With r²SCAN+rVV10 with HSE06 band edges, we obtain for Pbca ZnAs(001) on R-3m KTbS2(0001) (remark: 4f levels left out) a valence band offset Ev(ZnAs) − Ev(KTbS2) of -0.70 eV and a conduction band offset Ec(ZnAs) − Ec(KTbS2) of -2.93 eV.

With r²SCAN+rVV10 with HSE06 band edges, we obtain for Fd-3m C(100) on Fm-3m AgBr(100) a valence band offset Ev(C) − Ev(AgBr) of -1.33 eV and a conduction band offset Ec(C) − Ec(AgBr) of 2.03 eV.

With HSE06 hybrid DFT, we obtain for P-4m2 InGaAs2(001) [zincblende (100)] on I-42d ZnGeAs2(100), fit 3 (remark: not checked against measurements) a valence band offset Ev(InGaAs2) − Ev(ZnGeAs2) of -0.01 eV.

With r²SCAN+rVV10 with HSE06 band edges, we obtain for c-BN (110) covered by ZnAs (100) a valence band offset Ev(ZnAs) − Ev(BN) of 2.36 eV and a conduction band offset Ec(ZnAs) − Ec(BN) of -2.52 eV.